DFT results

Compound  Case  Functional  Shortest bond from adsorbate Rh to surface Rh [Å]  Shortest bond from adsorbate C to surface Rh [Å]  Shortest bond from adsorbate O to surface Rh [Å]  Longest C-C bond length within the adsorbate [Å]  Rh-O bond length within the adsorbate [Å]  Longest C-O bond length within the adsorbate [Å]
Rh(acac)(CO)2 adsorbed on Rh(100)  acac: acetylacetonate  rev-vdW-DF2  2.69  1.95  2.07  1.51  2.21  1.36